RuAl (Pm3̄m, no. 221), freestanding 2.95-nm-thick (110)-oriented thin film, 14 atomic layers, 300 K, current along [001] by r2SCAN meta-GGA (remark: not checked against measurements; magnetic here, unlike the bulk, perhaps spuriously; functionals differ widely on its moments) => ballistic conductance per unit width 45.0 G₀/nm, ballistic conductance normalised to cross-sectional area 1.18 ×10¹⁵ S/m², (G_bal/A)/(G_bal/A)_bulk 0.931, electrical conductivity normalized to the bulk value for the same constant relaxation time 0.804, relative contribution of the majority spin channel to the total ballistic conductance 50 %
Cu (Fm3̄m, no. 225), freestanding 0.72-nm-thick (100)-oriented thin film, 4 atomic layers, 300 K, current along [011] by RPBE on rescaled r2SCAN geometries (remark: not checked against measurements) => ballistic conductance per unit width 10.7 G₀/nm, ballistic conductance normalised to cross-sectional area 1.13 ×10¹⁵ S/m², (G_bal/A)/(G_bal/A)_bulk 1.01, electrical conductivity normalized to the bulk value for the same constant relaxation time 0.919
Ru (P6₃/mmc, no. 194), freestanding 1.71-nm-thick (0001)-oriented thin film, 8 atomic layers, with 7.9 O atoms/nm² adsorbed in an ordered layer on the top face, 300 K, current along [11-20] by r2SCAN meta-GGA (remark: not checked against measurements) => ballistic conductance per unit width 26.6 G₀/nm, ballistic conductance normalised to cross-sectional area 1.21 ×10¹⁵ S/m², (G_bal/A)/(G_bal/A)_bulk 0.830, electrical conductivity normalized to the bulk value for the same constant relaxation time 0.581, G_bal/G_bal,clean along the same crystal direction 0.800
CoSi₂ (Fm3̄m, no. 225), freestanding 1.53-nm-thick (111)-oriented thin film, 15 atomic layers, both faces Si-terminated and cut 0.77 Å above the next Co layer, 300 K, current along [1-21] by r2SCAN meta-GGA (remark: not checked against measurements) => Sharvin conductance per unit width with EF shifted by -0.2 eV 16.6 G₀/nm, Sharvin conductance per unit width with EF shifted by -0.1 eV 15.8 G₀/nm, Sharvin conductance per unit width with EF shifted by +0.1 eV 15.2 G₀/nm, Sharvin conductance per unit width with EF shifted by +0.2 eV 13.5 G₀/nm
Al (Fm-3m), free-standing 0.46 nm thick (111) film, 2 atomic layers, 300 K, current along [1-21] by r2SCAN meta-GGA (remark: not checked against measurements) => ballistic conductance per unit width 10.4 G₀/nm, ballistic conductance normalised to cross-sectional area 1.74 ×10¹⁵ S/m², (G_bal/A)/(G_bal/A)_bulk 1.22, electrical conductivity normalized to the bulk value for the same constant relaxation time 1.05
TiSi (Pnma), free-standing 0.18 nm thick (010) film, 1 atomic layer, 300 K, current along [100] by RPBE on rescaled r2SCAN geometries (remark: not checked against measurements; partly reconstructed from the ideal cut; functionals differ widely on its moments; gapped, so only thermal carriers conduct and the value is very unsure) => ballistic conductance per unit width 0.0497 G₀/nm, ballistic conductance normalised to cross-sectional area 0.0210 ×10¹⁵ S/m², (G_bal/A)/(G_bal/A)_bulk 0.0863, electrical conductivity normalized to the bulk value for the same constant relaxation time 0.0337
Rh (Fm3̄m, no. 225), freestanding 1.21-nm-thick (110)-oriented thin film, 9 atomic layers, 300 K, current along [001] by PBEsol on rescaled r2SCAN geometries (remark: not checked against measurements; functionals differ widely on its moments) => ballistic conductance per unit width 25.1 G₀/nm, ballistic conductance normalised to cross-sectional area 1.62 ×10¹⁵ S/m², (G_bal/A)/(G_bal/A)_bulk 0.676, electrical conductivity normalized to the bulk value for the same constant relaxation time 0.408
Ir (Fm3̄m, no. 225), freestanding 1.09-nm-thick (110)-oriented thin film, 8 atomic layers, with 9.5 O atoms/nm² adsorbed in an ordered layer on the top face, 300 K, current along [1-10] by PBEsol on rescaled r2SCAN geometries (remark: not checked against measurements) => ballistic conductance per unit width 19.7 G₀/nm, ballistic conductance normalised to cross-sectional area 1.41 ×10¹⁵ S/m², (G_bal/A)/(G_bal/A)_bulk 0.690, electrical conductivity normalized to the bulk value for the same constant relaxation time 0.416
Mo (Im3̄m, no. 229), freestanding 0.63-nm-thick (100)-oriented thin film, 4 atomic layers, with 10.1 N atoms/nm² adsorbed in an ordered layer on the top face, 300 K, current along [011] by r2SCAN meta-GGA (remark: not checked against measurements; magnetic here, unlike the bulk, perhaps spuriously; functionals differ widely on its moments) => Sharvin conductance per unit width with EF shifted by -0.2 eV 7.83 G₀/nm, Sharvin conductance per unit width with EF shifted by -0.1 eV 7.88 G₀/nm, Sharvin conductance per unit width with EF shifted by +0.1 eV 8.81 G₀/nm, Sharvin conductance per unit width with EF shifted by +0.2 eV 9.28 G₀/nm
W (Im3̄m, no. 229), freestanding 0.67-nm-thick (110)-oriented thin film, 3 atomic layers, with 7 N atoms/nm² adsorbed in an ordered layer on the top face, 300 K, current along [1-1-1] by r2SCAN meta-GGA (remark: not checked against measurements) => Sharvin conductance per unit width with EF shifted by -0.2 eV 7.85 G₀/nm, Sharvin conductance per unit width with EF shifted by -0.1 eV 8.19 G₀/nm, Sharvin conductance per unit width with EF shifted by +0.1 eV 7.02 G₀/nm, Sharvin conductance per unit width with EF shifted by +0.2 eV 6.10 G₀/nm
WSi₂ (I4/mmm, no. 139), freestanding 1.95-nm-thick (001)-oriented thin film, 15 atomic layers, both faces Si-terminated and cut 1.29 Å above the next W layer, 300 K, current along [110] by RPBE on rescaled r2SCAN geometries (remark: not checked against measurements) => Sharvin conductance per unit width with EF shifted by -0.2 eV 8.65 G₀/nm, Sharvin conductance per unit width with EF shifted by -0.1 eV 7.09 G₀/nm, Sharvin conductance per unit width with EF shifted by +0.1 eV 7.59 G₀/nm, Sharvin conductance per unit width with EF shifted by +0.2 eV 10.1 G₀/nm
Au (Fm-3m), free-standing 0.41 nm thick (100) film, 2 atomic layers, 300 K, current along [001] by RPBE on rescaled r2SCAN geometries (remark: not checked against measurements) => Sharvin conductance per unit width with EF shifted by -0.2 eV 5.13 G₀/nm, Sharvin conductance per unit width with EF shifted by -0.1 eV 5.24 G₀/nm, Sharvin conductance per unit width with EF shifted by +0.1 eV 5.46 G₀/nm, Sharvin conductance per unit width with EF shifted by +0.2 eV 5.57 G₀/nm
Al₃Sc (Pm3̄m, no. 221), freestanding 1.18-nm-thick (111)-oriented thin film, 5 atomic layers, with 3.5 O atoms/nm² adsorbed in an ordered layer on the top face, 300 K, current along [10-1] by RPBE on rescaled r2SCAN geometries (remark: not checked against measurements) => Sharvin conductance per unit width with EF shifted by -0.2 eV 6.04 G₀/nm, Sharvin conductance per unit width with EF shifted by -0.1 eV 5.59 G₀/nm, Sharvin conductance per unit width with EF shifted by +0.1 eV 5.30 G₀/nm, Sharvin conductance per unit width with EF shifted by +0.2 eV 5.08 G₀/nm
MoSi₂ (I4/mmm, no. 139), freestanding 1.17-nm-thick (001)-oriented thin film, 9 atomic layers, both faces Si-terminated and cut 1.29 Å above the next Mo layer, with 9.7 H atoms/nm² adsorbed in an ordered layer on the top face, 300 K, current along [010] by RPBE on rescaled r2SCAN geometries (remark: not checked against measurements) => ballistic conductance per unit width 5.52 G₀/nm, ballistic conductance normalised to cross-sectional area 0.361 ×10¹⁵ S/m², (G_bal/A)/(G_bal/A)_bulk 3.24, electrical conductivity normalized to the bulk value for the same constant relaxation time 2.06, G_bal/G_bal,clean along the same crystal direction 1.52
CuAl₂ (I4/mcm, no. 140), freestanding 0.57-nm-thick (110)-oriented thin film, 5 atomic layers, both faces Al-terminated and cut 1.35 Å above the next Al layer, with 4.9 O atoms/nm² adsorbed in an ordered layer on the top face, 300 K, current along [1-1-1] by RPBE on rescaled r2SCAN geometries (remark: not checked against measurements) => Sharvin conductance per unit width with EF shifted by -0.2 eV 1.91 G₀/nm, Sharvin conductance per unit width with EF shifted by -0.1 eV 2.29 G₀/nm, Sharvin conductance per unit width with EF shifted by +0.1 eV 3.92 G₀/nm, Sharvin conductance per unit width with EF shifted by +0.2 eV 4.62 G₀/nm
RhAl (Pm3̄m, no. 221), freestanding 1.05-nm-thick (110)-oriented thin film, 5 atomic layers, with 8 Cl atoms/nm² adsorbed in an ordered layer on the top face, 300 K, current along [1-10] by RPBE on rescaled r2SCAN geometries (remark: not checked against measurements; the adsorbed atoms are so close that they probably repel and overlap) => ballistic conductance per unit width 4.56 G₀/nm, ballistic conductance normalised to cross-sectional area 0.331 ×10¹⁵ S/m², (G_bal/A)/(G_bal/A)_bulk 0.788, electrical conductivity normalized to the bulk value for the same constant relaxation time 0.519, G_bal/G_bal,clean along the same crystal direction 0.864
Pt (Fm3̄m, no. 225), freestanding 1.18-nm-thick (100)-oriented thin film, 6 atomic layers, 300 K, current along [011] by DFT (PBEsol) (remark: not checked against measurements) => ballistic conductance per unit width 24.4 G₀/nm, ballistic conductance normalised to cross-sectional area 1.61 ×10¹⁵ S/m², (G_bal/A)/(G_bal/A)_bulk 0.753, electrical conductivity normalized to the bulk value for the same constant relaxation time 0.521
IrAl (Pm3̄m, no. 221), freestanding 0.43-nm-thick (111)-oriented thin film, 5 atomic layers, both faces Al-terminated, 300 K, current along [10-1] by RPBE on rescaled r2SCAN geometries (remark: not checked against measurements) => Sharvin conductance per unit width with EF shifted by -0.2 eV 5.00 G₀/nm, Sharvin conductance per unit width with EF shifted by -0.1 eV 4.78 G₀/nm, Sharvin conductance per unit width with EF shifted by +0.1 eV 3.01 G₀/nm, Sharvin conductance per unit width with EF shifted by +0.2 eV 2.91 G₀/nm
NiSi₂ (Fm3̄m, no. 225), freestanding 1.79-nm-thick (100)-oriented thin film, 13 atomic layers, both faces Si-terminated, 300 K, current along [001] by PBEsol on rescaled r2SCAN geometries (remark: not checked against measurements) => Sharvin conductance per unit width with EF shifted by -0.2 eV 14.9 G₀/nm, Sharvin conductance per unit width with EF shifted by -0.1 eV 15.0 G₀/nm, Sharvin conductance per unit width with EF shifted by +0.1 eV 14.9 G₀/nm, Sharvin conductance per unit width with EF shifted by +0.2 eV 14.8 G₀/nm
TaN (P6̄m2, no. 187), freestanding 0.72-nm-thick (0001)-oriented thin film, 5 atomic layers, both faces Ta-terminated, with 6.7 O atoms/nm² adsorbed in an ordered layer on the top face, 300 K, current along [1-100] by RPBE on rescaled r2SCAN geometries (remark: not checked against measurements; a slightly lower magnetic state may exist) => Sharvin conductance per unit width with EF shifted by -0.2 eV 7.75 G₀/nm, Sharvin conductance per unit width with EF shifted by -0.1 eV 7.81 G₀/nm, Sharvin conductance per unit width with EF shifted by +0.1 eV 6.25 G₀/nm, Sharvin conductance per unit width with EF shifted by +0.2 eV 5.13 G₀/nm
Ta (Im3̄m, no. 229), freestanding 1.4-nm-thick (110)-oriented thin film, 6 atomic layers, 300 K, current along [001] by r2SCAN meta-GGA (remark: not checked against measurements) => ballistic conductance per unit width 29.4 G₀/nm, ballistic conductance normalised to cross-sectional area 1.62 ×10¹⁵ S/m², (G_bal/A)/(G_bal/A)_bulk 0.920, electrical conductivity normalized to the bulk value for the same constant relaxation time 0.852
CoAl (Pm3̄m, no. 221), freestanding 2.4-nm-thick (110)-oriented thin film, 12 atomic layers, 300 K, current along [001] by r2SCAN on rescaled PBEsol geometries (remark: not checked against measurements) => Sharvin conductance per unit width with EF shifted by -0.2 eV 16.4 G₀/nm, Sharvin conductance per unit width with EF shifted by -0.1 eV 16.2 G₀/nm, Sharvin conductance per unit width with EF shifted by +0.1 eV 15.9 G₀/nm, Sharvin conductance per unit width with EF shifted by +0.2 eV 18.8 G₀/nm
MoP (P6̄m2, no. 187), freestanding 0.84-nm-thick (101̄0)-oriented thin film, 6 atomic layers, unlike faces with the top one P-terminated, with 9.7 N atoms/nm² adsorbed in an ordered layer on the top face, 300 K, current along [1-210] by RPBE on rescaled r2SCAN geometries (remark: not checked against measurements) => ballistic conductance per unit width 5.28 G₀/nm, ballistic conductance normalised to cross-sectional area 0.484 ×10¹⁵ S/m², (G_bal/A)/(G_bal/A)_bulk 0.800, electrical conductivity normalized to the bulk value for the same constant relaxation time 0.646, G_bal/G_bal,clean along the same crystal direction 0.687
PtAl (P213), free-standing 1.72 nm thick (110) film, 30 atomic layers, both faces Al-terminated and cut 0.65 Å above the next Al/Pt layer, 300 K, current along [1-10] by r2SCAN meta-GGA (remark: not checked against measurements) => Sharvin conductance per unit width with EF shifted by -0.2 eV 7.20 G₀/nm, Sharvin conductance per unit width with EF shifted by -0.1 eV 7.65 G₀/nm, Sharvin conductance per unit width with EF shifted by +0.1 eV 8.15 G₀/nm, Sharvin conductance per unit width with EF shifted by +0.2 eV 7.39 G₀/nm
TiSi₂ (Fddd, no. 70), freestanding 0.62-nm-thick (010)-oriented thin film, with a the shortest axis and c the longest, 9 atomic layers, both faces Si-terminated and cut 0.72 Å above the next Ti layer, with 4.9 Cl atoms/nm² adsorbed in an ordered layer on the top face, 300 K, current along [100] by RPBE on rescaled r2SCAN geometries (remark: not checked against measurements) => ballistic conductance per unit width 2.49 G₀/nm, ballistic conductance normalised to cross-sectional area 0.310 ×10¹⁵ S/m², (G_bal/A)/(G_bal/A)_bulk 0.468, electrical conductivity normalized to the bulk value for the same constant relaxation time 0.246, G_bal/G_bal,clean along the same crystal direction 0.627
NiSi (Pnma, no. 62), freestanding 0.67-nm-thick (010)-oriented thin film, 4 atomic layers, with 3.5 F atoms/nm² adsorbed in an ordered layer on the top face, 300 K, current along [100] by PBEsol on rescaled r2SCAN geometries (remark: not checked against measurements) => Sharvin conductance per unit width with EF shifted by -0.2 eV 3.55 G₀/nm, Sharvin conductance per unit width with EF shifted by -0.1 eV 3.83 G₀/nm, Sharvin conductance per unit width with EF shifted by +0.1 eV 5.16 G₀/nm, Sharvin conductance per unit width with EF shifted by +0.2 eV 5.35 G₀/nm
Al₃Ti (I4/mmm, no. 139), freestanding 0.44-nm-thick (101)-oriented thin film, D022 structure, 5 atomic layers, both faces Al-terminated and cut 0.87 Å above the next Al layer, 300 K, current along [1-1-1] by r2SCAN meta-GGA (remark: not checked against measurements; magnetic here, unlike the bulk, perhaps spuriously; functionals differ widely on its moments) => Sharvin conductance per unit width with EF shifted by -0.2 eV 2.64 G₀/nm, Sharvin conductance per unit width with EF shifted by -0.1 eV 2.72 G₀/nm, Sharvin conductance per unit width with EF shifted by +0.1 eV 2.71 G₀/nm, Sharvin conductance per unit width with EF shifted by +0.2 eV 3.67 G₀/nm
NiAl (Pm3̄m, no. 221), freestanding 1.82-nm-thick (110)-oriented thin film, 9 atomic layers, with 8.6 F atoms/nm² adsorbed in an ordered layer on the top face, 300 K, current along [1-10] by r2SCAN meta-GGA (remark: not checked against measurements) => ballistic conductance per unit width 19.7 G₀/nm, ballistic conductance normalised to cross-sectional area 0.839 ×10¹⁵ S/m², (G_bal/A)/(G_bal/A)_bulk 0.816, electrical conductivity normalized to the bulk value for the same constant relaxation time 0.656, G_bal/G_bal,clean along the same crystal direction 0.937